Simulation summary

formula  space group  theory  E_form [eV/atom]
Er5Fe2B7  Cmmm  PBE  -0.12